DFT results

compound & space group & method & magnetic moment [μB per atom] \\
\hline
CeNiIr4 & R3m & r2SCAN meta-GGA & 0.00 \\